DFT results

monoclinic P4S6 (space group P2_1/c, monoclinic); r²SCAN+rVV10; vdW-corrected r2SCAN phonon thermal conductivity κ_ph in the direction of best heat conduction at room temperature 0.60 W m⁻¹ K⁻¹
trigonal V2Ga2PtTe7 (space group P3m1, trigonal), temperature: 300; r²SCAN+D4 (remark: without scattering by spins); vdW-corrected r2SCAN phonon thermal conductivity κ_ph in the direction of best heat conduction at room temperature 15.3 W m⁻¹ K⁻¹; direction-averaged phonon thermal conductivity of the isotopically pure crystal at room temperature from the Boltzmann transport equation with r2SCAN 10.97 W m⁻¹ K⁻¹; κ_lat along the a axis at room temperature from the phonon Boltzmann equation in r2SCAN 15.33 W m⁻¹ K⁻¹; lattice thermal conductivity along the b axis at room temperature (BTE, r2SCAN) 15.33 W m⁻¹ K⁻¹; phonon thermal conductivity along the c axis at room temperature from r2SCAN Boltzmann transport calculations 0.87 W m⁻¹ K⁻¹
ErOI (space group P4/nmm), temperature: 300; r²SCAN+rVV10; vdW-corrected r2SCAN phonon thermal conductivity κ_ph in the direction of best heat conduction at room temperature 9.1 W m⁻¹ K⁻¹; direction-averaged phonon thermal conductivity of the isotopically pure crystal at room temperature from the Boltzmann transport equation with r2SCAN 6.28 W m⁻¹ K⁻¹; proportion of heat-carrying phonon scattering due to four-phonon interactions in an r2SCAN BTE calculation at room temperature 11.0 %; κ-weighted median phonon MFP (r2SCAN, BTE, 300 K) 15.4 nm; κ_lat along the a axis at room temperature from the phonon Boltzmann equation in r2SCAN 9.06 W m⁻¹ K⁻¹; lattice thermal conductivity along the b axis at room temperature (BTE, r2SCAN) 9.06 W m⁻¹ K⁻¹
trigonal GaSiSe (space group P-3m1, trigonal), temperature: 300; r²SCAN+D4; vdW-corrected r2SCAN phonon thermal conductivity κ_ph in the direction of best heat conduction at room temperature 41.1 W m⁻¹ K⁻¹; direction-averaged phonon thermal conductivity of the isotopically pure crystal at room temperature from the Boltzmann transport equation with r2SCAN 30.72 W m⁻¹ K⁻¹; proportion of heat-carrying phonon scattering due to four-phonon interactions in an r2SCAN BTE calculation at room temperature 11.3 %; κ-weighted median phonon MFP (r2SCAN, BTE, 300 K) 189.6 nm; κ_lat along the a axis at room temperature from the phonon Boltzmann equation in r2SCAN 41.11 W m⁻¹ K⁻¹; lattice thermal conductivity along the b axis at room temperature (BTE, r2SCAN) 41.11 W m⁻¹ K⁻¹
monoclinic Mo2SiSe2S4 (space group P2_1/m, monoclinic); r²SCAN+rVV10; vdW-corrected r2SCAN phonon thermal conductivity κ_ph in the direction of best heat conduction at room temperature 52.3 W m⁻¹ K⁻¹
Al2Si4O10(O2) (space group P-1); r²SCAN+rVV10; vdW-corrected r2SCAN phonon thermal conductivity κ_ph in the direction of best heat conduction at room temperature 30.8 W m⁻¹ K⁻¹
hexagonal WSi4As2P4 (space group P-6m2, hexagonal); r²SCAN+rVV10; vdW-corrected r2SCAN phonon thermal conductivity κ_ph in the direction of best heat conduction at room temperature 90.8 W m⁻¹ K⁻¹
trigonal MoWSeS3 (space group P3m1, trigonal), temperature: 300; r²SCAN+rVV10; vdW-corrected r2SCAN phonon thermal conductivity κ_ph in the direction of best heat conduction at room temperature 105.9 W m⁻¹ K⁻¹; direction-averaged phonon thermal conductivity of the isotopically pure crystal at room temperature from the Boltzmann transport equation with r2SCAN 86.86 W m⁻¹ K⁻¹; proportion of heat-carrying phonon scattering due to four-phonon interactions in an r2SCAN BTE calculation at room temperature 2.4 %; κ-weighted median phonon MFP (r2SCAN, BTE, 300 K) 220.4 nm; κ_lat along the a axis at room temperature from the phonon Boltzmann equation in r2SCAN 105.85 W m⁻¹ K⁻¹; lattice thermal conductivity along the b axis at room temperature (BTE, r2SCAN) 105.85 W m⁻¹ K⁻¹
NiW2Se4Cl2 (space group P-3m1), temperature: 300; r²SCAN+rVV10 (remark: without scattering by spins); vdW-corrected r2SCAN phonon thermal conductivity κ_ph in the direction of best heat conduction at room temperature 41.6 W m⁻¹ K⁻¹; direction-averaged phonon thermal conductivity of the isotopically pure crystal at room temperature from the Boltzmann transport equation with r2SCAN 29.81 W m⁻¹ K⁻¹; κ_lat along the a axis at room temperature from the phonon Boltzmann equation in r2SCAN 41.57 W m⁻¹ K⁻¹; lattice thermal conductivity along the b axis at room temperature (BTE, r2SCAN) 41.57 W m⁻¹ K⁻¹; phonon thermal conductivity along the c axis at room temperature from r2SCAN Boltzmann transport calculations 0.70 W m⁻¹ K⁻¹
triclinic ReTe2 (space group P-1, triclinic); r²SCAN+rVV10; vdW-corrected r2SCAN phonon thermal conductivity κ_ph in the direction of best heat conduction at room temperature 23.5 W m⁻¹ K⁻¹
trigonal InSiSe3 (space group P-31m, trigonal); r²SCAN+rVV10; vdW-corrected r2SCAN phonon thermal conductivity κ_ph in the direction of best heat conduction at room temperature 4.3 W m⁻¹ K⁻¹
ScOBr (space group Pmmn), temperature: 300; r²SCAN+rVV10; vdW-corrected r2SCAN phonon thermal conductivity κ_ph in the direction of best heat conduction at room temperature 8.8 W m⁻¹ K⁻¹; direction-averaged phonon thermal conductivity of the isotopically pure crystal at room temperature from the Boltzmann transport equation with r2SCAN 5.74 W m⁻¹ K⁻¹; proportion of heat-carrying phonon scattering due to four-phonon interactions in an r2SCAN BTE calculation at room temperature 19.0 %; κ-weighted median phonon MFP (r2SCAN, BTE, 300 K) 7.2 nm; κ_lat along the a axis at room temperature from the phonon Boltzmann equation in r2SCAN 8.78 W m⁻¹ K⁻¹; lattice thermal conductivity along the b axis at room temperature (BTE, r2SCAN) 7.75 W m⁻¹ K⁻¹